Crystal  System  Theory  Remark  C_Q(¹⁷O) [MHz]
amorphous Ga-Zn oxide (Ga:Zn = 2:1)  O atom (bonded to 2 Ga and 2 Zn; 2.21 Å from the defect) at an O vacancy with two H 3.4 and 5.8 Å away (charge +2; as one H on metal and a hydroxyl; the missing O was bonded to 2 Ga and 1 Zn; the metals nearest to the vacant site are Ga at 1.7 Å, Ga at 2.0 Å, Zn at 2.2 Å, Ga at 3.3 Å and Zn at 3.4 Å)  LAK on r2SCAN geometries  such values missed their lab check; a learned potential made the glass; includes a lasting rearrangement of the glass  2.54
a-In-Ga-O (cation ratio In:Ga = 1:5)  O atom (bonded to 2 In and 2 Ga at 1.83 to 2.27 Å), quenched, defect-free, sample ID 5  r2SCAN with semicore states  such values missed their lab check; a learned potential made the glass  -2.90
a-Ga-Zn-O (cation ratio Ga:Zn = 1:1)  O atom (bonded to 1 Ga and 3 Zn; 3.06 Å from the defect) at an O vacancy (charge +2; the missing O was bonded to 4 Zn; nearest metals Zn at 1.8 Å, Zn at 2.1 Å, Zn at 2.4 Å, Zn at 2.5 Å and Ga at 3.0 Å)  HSE06 on r2SCAN geometries  such values missed their lab check; a learned potential made the glass  -3.89